- ferroelectric orthorhombic ZrO2, Cu at an interstitial site (Cu_i): DD-RSH-CAM (remark: a lower state may be missing; the carriers may be the host's own; less sure for a partly filled d or f shell; this method missed its lab check) (+3/+2) thermodynamic transition level above the valence band edge 0.33 eV, (+3/+2) thermodynamic transition level below the conduction band edge 6.14 eV, (+2/+1) thermodynamic transition level above the valence band edge 3.60 eV, (+2/+1) thermodynamic transition level below the conduction band edge 2.87 eV, (+1/-1) thermodynamic transition level above the valence band edge 5.28 eV, (+1/-1) thermodynamic transition level below the conduction band edge 1.19 eV
- cubic BN, Cr at an interstitial site (Cr_i): G₀W₀@r2SCAN + r2SCAN relaxation energies (remark: a lower state may be missing; less sure for a partly filled d or f shell; the host's gap may be too narrow; not converged with the cell's size; not checked against measurements) (+1/0) thermodynamic transition level above the valence band edge 3.41 eV
- monoclinic As2Se3 (P21/c, monoclinic), Mg substitutional on As (MgAs), on the 4e site with 3 Se neighbours at a mean 2.42 Å: HSE06 (remark: not checked against measurements) (+1/-1) thermodynamic transition level above the valence band edge 0.68 eV, (+1/-1) thermodynamic transition level below the conduction band edge 1.37 eV
- O1 Zn1, O self-interstitial (O_i), in its lowest form at each charge: DD-r2SCAN (remark: not checked against measurements) (+1/0) thermodynamic transition level above the valence band edge 1.01 eV, pressure coefficient of ε(+1/0) − E_V -20 meV/GPa, rate of change with pressure of E_C − E_T for the (+1/0) level 35 meV/GPa
- As1 Ga1, Ta substitutional on Ga (TaGa): DD-RSH-CAM (remark: spin-orbit coupling matters here, and is left out; less sure for a partly filled d or f shell) (+1/0) thermodynamic transition level above the valence band edge 0.56 eV, (+1/0) thermodynamic transition level below the conduction band edge 1.01 eV
- 2H-MoS2 (P63/mmc, hexagonal), Gd substitutional on Mo (GdMo): HSE06 + a hydrogenic model with r2SCAN's band mass (remark: not converged with the cell's size; not checked against measurements; 4f levels left out) (0/-1) thermodynamic transition level above the valence band edge 0.09 eV, (0/-1) thermodynamic transition level below the conduction band edge 1.36 eV
- cubic Dy2O3, Ga substitutional on Dy (GaDy), on the 8a site with 6 O neighbours at a mean 2.28 Å: HSE06 (remark: the carriers may be the host's own; a charge may not be stable; the host's gap may be too narrow; 4f levels left out) (+2/0) thermodynamic transition level above the valence band edge 0.60 eV, (+2/0) thermodynamic transition level below the conduction band edge 4.88 eV
- Ga1 In1 O4 Zn1 (P2/m, monoclinic), vacancy–N complex (VO–NO), with its cations ordered, in its lowest form at each charge: HSE06 (remark: its two charges lie on unlike sites or axes; not checked against measurements) (+1/-1) thermodynamic transition level above the valence band edge 2.89 eV, pressure coefficient of ε(+1/-1) − E_V -20 meV/GPa, rate of change with pressure of E_C − E_T for the (+1/-1) level 43 meV/GPa
- Al1 N1, Ca substitutional on Al (CaAl), net spin 1 μB at charge 0 and 0 μB at charge -1: DD-r2SCAN (0/-1) thermodynamic transition level above the valence band edge 1.56 eV, (0/-1) thermodynamic transition level below the conduction band edge 5.09 eV
- P on Se's site in free-standing monolayer 1T-PtSe2: dielectric-dependent range-separated hybrid r2SCAN (remark: such values missed their lab check) (+1/0) thermodynamic transition level above the valence band edge 0.46 eV, (+1/0) thermodynamic transition level below the conduction band edge 2.01 eV, (+1/0) charge transition level relative to the vacuum level -5.98 eV, (0/-1) thermodynamic transition level above the valence band edge 1.51 eV, (0/-1) thermodynamic transition level below the conduction band edge 0.96 eV, (0/-1) charge transition level relative to the vacuum level -4.93 eV
- Sb_Mo in free-standing monolayer 2H-MoSe2: dielectric-dependent range-separated hybrid r2SCAN (remark: such values missed their lab check) (+1/0) thermodynamic transition level above the valence band edge 0.47 eV, (+1/0) thermodynamic transition level below the conduction band edge 1.97 eV, (+1/0) charge transition level relative to the vacuum level -5.52 eV, (0/-1) thermodynamic transition level above the valence band edge 1.25 eV, (0/-1) thermodynamic transition level below the conduction band edge 1.18 eV, (0/-1) charge transition level relative to the vacuum level -4.73 eV
- adatom of O on free-standing puckered monolayer GeSe: r2SCAN+rVV10 + SOC (remark: the same atoms are lower as another defect; one charge is never the lowest in HSE06 (negative U); such values missed their lab check) (0/-1) thermodynamic transition level above the valence band edge 1.18 eV, (0/-1) thermodynamic transition level below the conduction band edge 0.39 eV, (0/-1) charge transition level relative to the vacuum level -3.79 eV
- P_Te in free-standing monolayer 2H-MoTe2: HSE06 (remark: a charge is only barely stable; such values missed their lab check) (+1/0) thermodynamic transition level above the valence band edge 0.07 eV, (+1/0) thermodynamic transition level below the conduction band edge 1.50 eV, (+1/0) charge transition level relative to the vacuum level -5.15 eV
- ordered Hf0.5Zr0.5O2 (P21, monoclinic), Na substitutional on Zr (NaZr), an ordered alloy: G₀W₀@r2SCAN + r2SCAN relaxation energies (remark: a charge may not be stable; the host's gap may be too narrow; the carriers probably lie mostly on the host's atoms; not converged with the cell's size; not checked against measurements) (0/-1) thermodynamic transition level above the valence band edge 0.66 eV
- monoclinic HfO2 (P21/c), F on O's site next to Sn on Hf's site, in its lowest form at each charge: HSE06 (remark: its two charges lie on unlike sites or axes; not checked against measurements) (+1/-1) thermodynamic transition level above the valence band edge 4.14 eV, pressure coefficient of ε(+1/-1) − E_V 43 meV/GPa, rate of change with pressure of E_C − E_T for the (+1/-1) level -43 meV/GPa
- ferroelectric LiNbO3, Ge substitutional on Nb (GeNb): r2SCAN with HSE06 band edges (remark: the host's gap is unsure; the carriers probably lie mostly on the host's atoms; this method missed its lab check) (+3/-1) thermodynamic transition level above the valence band edge 1.28 eV, (+3/-1) thermodynamic transition level below the conduction band edge 3.75 eV
- Ge, substitutional Co dopant (CoGe), net spin 1 μB at charge 0 and 2 μB at charge -1: HSE06 (remark: may be a broken-symmetry spin state; depends on the cell's size) (0/-1) thermodynamic transition level above the valence band edge 0.15 eV, (0/-1) thermodynamic transition level below the conduction band edge 0.64 eV [experiment: Ge (Fd-3m): defect level above the valence band 0.25 eV (for Co, 300 K, acceptor), defect level below the conduction band 0.3 eV (for Co, upper acceptor level, rounded value)]
- zinc-blende Si0.5Ge0.5 (F-43m, cubic), F–vacancy complex (F_i–v_Si), an ordered alloy, net spin 1 μB at charge 0 and 2 μB at charge -1: HSE06 (remark: the same atoms are lower as another defect; the spin is unsure) (0/-1) thermodynamic transition level above the valence band edge 0.62 eV, (0/-1) thermodynamic transition level below the conduction band edge 0.47 eV
- B-Nb2O5, C at an interstitial site (C_i): DD-RSH-CAM (remark: a lower state may be missing; this method missed its lab check) (+4/+3) thermodynamic transition level above the valence band edge 3.90 eV, (+4/+3) thermodynamic transition level below the conduction band edge 1.07 eV, (+3/0) thermodynamic transition level above the valence band edge 4.28 eV, (+3/0) thermodynamic transition level below the conduction band edge 0.68 eV
- α-quartz SiO2 (P3221), interstitial O, in its lowest form at each charge: r²SCAN (remark: not checked against measurements) (-1/-2) thermodynamic transition level above the valence band edge 3.76 eV, pressure coefficient of ε(-1/-2) − E_V 117 meV/GPa, rate of change with pressure of E_C − E_T for the (-1/-2) level -24 meV/GPa
- Ti on W's site beside O on Se's site in free-standing monolayer 2H-WSe2: dielectric-dependent range-separated hybrid r2SCAN (remark: depends on the cell's size; such values missed their lab check) (+1/0) thermodynamic transition level above the valence band edge 0.14 eV, (+1/0) thermodynamic transition level below the conduction band edge 2.44 eV, (+1/0) charge transition level relative to the vacuum level -5.63 eV
- YAG (Y3Al5O12), As substitutional on Al (AsAl), on the 16a site with 6 O neighbours at a mean 1.92 Å: DD-RSH-CAM (remark: the host's gap may be too wide) (+2/0) thermodynamic transition level above the valence band edge 5.07 eV, (+2/0) thermodynamic transition level below the conduction band edge 3.02 eV
- Ga1 Sb1, Cr substitutional on Ga (CrGa): r2SCAN+rVV10 with HSE06 band edges (remark: an unsure finite-size correction; spin-orbit coupling matters here, and is left out; less sure for a partly filled d or f shell; this method missed its lab check) (0/-1) thermodynamic transition level above the valence band edge 0.46 eV, (0/-1) thermodynamic transition level below the conduction band edge 0.42 eV
- an extra Sn atom in amorphous SiOₓ with x = 1.5, mean over cells' lowest sites: PBEsol on r2SCAN geometries (remark: not checked against measurements; the glass is a bond-switching model) (+2/+1) thermodynamic transition level above the valence band edge 0.21 eV
- substitutional I on the S site in freestanding 1T-SnS2 monolayer: r2SCAN+rVV10 + SOC (remark: depends on the cell's size; such values missed their lab check) (0/-1) thermodynamic transition level above the valence band edge 2.11 eV, (0/-1) thermodynamic transition level below the conduction band edge -0.15 eV, (0/-1) charge transition level relative to the vacuum level -5.01 eV
- Ga1 P1, Fe substitutional on Ga (FeGa): HSE06 (remark: less sure for a partly filled d or f shell; a charge may not be stable; this method missed its lab check) (-1/-2) thermodynamic transition level above the valence band edge 2.25 eV, (-1/-2) thermodynamic transition level below the conduction band edge 0.01 eV [experiment: Ga1 P1 (F-43m): defect level above the valence band 0.7 eV (for Fe, acceptor, Fe3+/Fe2+ transition, photoionization onset, optical absorption threshold), defect level below the conduction band 0.26 eV (for Fe, second acceptor, substitutional, DLTS)]
- Si, substitutional Y dopant (YSi), in its lowest form at each charge: HSE06 (0/-1) thermodynamic transition level above the valence band edge 0.49 eV, pressure coefficient of ε(0/-1) − E_V -12 meV/GPa, rate of change with pressure of E_C − E_T for the (0/-1) level -6 meV/GPa
- O6 Pb2 Ti1 Zr1 (R3m, rhombohedral), Hf substitutional on Pb (HfPb), on the 3a site with 9 O neighbours at a mean 2.77 Å: HSE06 (remark: a lower state may be missing; spin-orbit coupling matters here, and is left out; less sure for a partly filled d or f shell; the host's gap is unsure) (+2/+1) thermodynamic transition level above the valence band edge 3.05 eV, (+2/+1) thermodynamic transition level below the conduction band edge 0.88 eV
- Al on Sn's site in free-standing monolayer 1T-SnSe2: dielectric-dependent range-separated hybrid r2SCAN (remark: such values missed their lab check) (+1/-1) thermodynamic transition level above the valence band edge 1.04 eV, (+1/-1) thermodynamic transition level below the conduction band edge 1.32 eV, (+1/-1) charge transition level relative to the vacuum level -6.01 eV
- beta-Si3N4, C substitutional on Si (CSi), in its lowest form at each charge: r²SCAN (remark: not checked against measurements) (0/-2) thermodynamic transition level above the valence band edge 3.59 eV, pressure coefficient of ε(0/-2) − E_V 30 meV/GPa, rate of change with pressure of E_C − E_T for the (0/-2) level -15 meV/GPa
- hexagonal La2O3 (P-3m1, trigonal), Hf substitutional on La (HfLa), in its lowest form at each charge: r²SCAN (remark: not checked against measurements) (+1/-1) thermodynamic transition level above the valence band edge 4.08 eV, pressure coefficient of ε(+1/-1) − E_V -4 meV/GPa, rate of change with pressure of E_C − E_T for the (+1/-1) level 6 meV/GPa
- GeSi3 (P-4m2), Li on Ge's site, an ordered alloy: DD-RSH-CAM (remark: a charge may not be stable; this method missed its lab check) (-1/-2) thermodynamic transition level above the valence band edge 0.75 eV, (-1/-2) thermodynamic transition level below the conduction band edge 0.15 eV